crystal	system	theory	remark	E_B(O 1s) (adsorbate-free surface E_vac = 0, calibrated to one experimental line) [eV]	ΔE_B(O 1s) relative to the substrate line [eV]	initial-state term of ΔE_B(O 1s) relative to the substrate line [eV]	relaxation contribution to the O 1s chemical shift with respect to the substrate peak [eV]
aminated monoclinic HfO2(001) with 3.8 × 10¹⁴ cm⁻² bridging NH2 and 3.8 × 10¹⁴ cm⁻² bridging OH	surface O atom (bonded to 2 Hf; accepting an H bond from N; 0.9 Å below the adsorbate-free surface's top heavy atom) beside reacted Sn(NMe2)4 (turned into C8H25N4Sn (with H from the slab, on Hf and N)), coverage 0.95 per nm²	r²SCAN ΔSCF on r²SCAN+rVV10 geometries	its lab check passed, but had no case like this; the surface is metastable, as it has a lower form; other products may be lower	533.93	-0.78	-0.69	-0.09